First-principles data

ZnGa10O16 (R3m), (10-11) surface by r²SCAN (remark: may be polar) → surface formation energy 1.33 J/m²
pyrochlore Sc$_2$Ge$_2$O$_7$, vanadium dopant on a scandium site by the study of a defect in HSE06 (with r2SCAN's lattice and size correction) → depth of the defect donor level from the conduction band edge (HSE06 hybrid functional) 4.04 eV, defect acceptor ionization energy E$_A$ − E$_V$ calculated with HSE06 3.90 eV, deepest defect level from the nearest band edge (HSE06) 1.70 eV
Pr1 Th1 (R-3m) by r²SCAN → modulus of elasticity in shear 19 GPa, Young's modulus 50 GPa
B2 Ni1 O6 Pb1 (R-3) by HSE (remark: the magnetic order is undecided) → largest site-resolved magnetic moment 1.75 μ_B, saturation magnetization 0.00 T, energy of the lowest non-ferromagnetic order relative to the ferromagnetic state -1 meV per magnetic atom
Ba2 Se3 Zn1 (Pnma) by the study of doping limits (r2SCAN+rVV10, against HSE06's band edges) → n-type doping limit below the CBM 0.32 eV, p-type pinning level E$_{pin}$ − E$_{VBM}$ -0.14 eV
BeCdGe2P4 (I-42m) by r²SCAN → mass density 4.10 g/cm3, signed distance to the hull of all other phases (positive above) 55 meV atom⁻¹, cohesive energy of the solid 3.47 eV/atom
Ta3 Te2 (I4/mmm), (001) slab by r2SCAN+rVV10 → surface formation energy 0.25 J/m²
ordered Sc$_{1.5}$In$_{0.5}$N (P6$_3$/mmc), (10-10) slab by r²SCAN → work function 3.24 eV
Ba1 Mg1 O6 Sr1 Te1 (F-43m) by r²SCAN → average volume per atom 12.9 Å3/atom
Ba2 F20 Ni1 Zr3 (P1) by r²SCAN → magnetic moment per atom 0.00 μB/atom
α-SnSe by r2SCAN+rVV10 → ΔH$_f$ -0.48 eV/atom [experiment: formation enthalpy = -21.7 kcal/mol, or -0.471 eV/atom (298 K, hot-zone calorimetry)]
In1 Lu4 N3 (P6$_3$/mmc), (0001) slab by r²SCAN → surface formation energy 1.61 J/m²
wurtzite InP (P6$_3$mc), interstitial copper (Cu$_{i}$) by r²SCAN → relaxation volume Ω$_{rel}$ of an interstitial copper atom 14.7 Å^3, change in total magnetization of the cell upon insertion of one Cu atom 0.00 μ_B
Tb3CoO6 (Cmc21) by r²SCAN → mass density 7.83 g/cm3, signed distance to the hull of all other phases (positive above) 40 meV atom⁻¹
Al4 Co1 Mg1 (Pmma) by r²SCAN → bulk modulus K 94 GPa
Sc5 Se5 Te1 (C2/m) by r²SCAN → ΔH$_f$ -1.79 eV/atom